HfZrO4 (P21/m), neutral Hf vacancy, 24-atom cell; DFT (PBE) (remark: doubtful); net spin moment of the cell 4.002 μB
trigonal MgZn<sub>2</sub>O<sub>3</sub> (P3m1, #156), Cu<sub>Zn</sub> (site 3 of 4), 25% Cu; r2SCANh (remark: doubtful); net spin moment of the cell 0.360 μB; largest spin moment on one atom 0.225 μB
MoTe<sub>2</sub>, neutral Mo<sub>Te</sub> in a sheet, 36-atom cell; DFT (PBEsol); net spin moment of the cell 2 μB; largest spin moment on one atom 1.070 μB
rhombohedral Bi<sub>2</sub>GaAlO<sub>6</sub> (R3, #146), Sn<sub>Bi</sub> (site 1 of 2), 1 in 8; PW91+U; net spin moment of the cell 1 μB; largest spin moment on one atom 0.378 μB